Simulation summary

tetragonal Cu3MnSb2 in P4mm was studied in PW91, where its magnetization M equals 0.64 Bohr magnetons per atom.